According to HSE06-D3(BJ)//r2SCAN+rVV10 with a ωB97M-V cluster correction, the etch step (*O)2Si(CH3)2 + HF(g) + HF(g) → (*O)2SiF(CH3) + CH4(g) + HF(g) (HF replacing CH3, with a second HF as the proton's relay) on non-crystalline SiO2 carrying 4.1 Si-CH3 moieties per nm² (Si center, neighbors before reaction O (1.64 Å), O (1.65 Å), C (1.84 Å) and C (1.85 Å), scission of the 1.85 Å bond, 1.45 nm² cell) (remark: not checked against measurements; one patch of a glass that a learned potential made; one site of one small amorphous model) has an E(slab with both reactants co-adsorbed) − E(slab) − ΣE(isolated molecules) of -0.82 eV. According to ωB97M-V//r2SCAN+rVV10 with a CCSD(T) cluster correction, the etch step (*O)2(*SiH)SiF + HF(g) + H2O(g) → (*O)2SiF2 + *SiH2 + H2O(g) (HF breaking the Si-Si dimer bond, with H2O as the proton's relay; O inserted in two of its back bonds) on Si(100)(2×1)-H, one H atop each dimer atom (surface area of 1.18 nm² per cell) (remark: not checked against measurements) has an initial-state coadsorption energy E_coads for both molecules (negative values indicate binding) of -0.73 eV, a ΔE (separated reactants → separated products) of -2.03 eV, a reaction energy before product desorption, relative to the separated reactants of -2.26 eV and an E_des(product) of 0.23 eV.